DFT results

[GFN1-xTB (tight binding)] ordered Si₀.₅Ge₀.₅ (R3̄m), -0.5% biaxial strain parallel to (112̄0): total energy per atom referenced to zero strain = 0.552 meV per atom, avg. in-plane stress (+ = tension) = -0.756 GPa